First-principles data

crystal  symmetry  method  avg. Bader charge (Rb) [e]  avg. Bader charge (Ni) [e]  avg. Bader charge (Sb) [e]  avg. Bader charge (F) [e]
RbNiSbF6  #143  r2SCAN+U  0.93  1.48  2.24  -0.77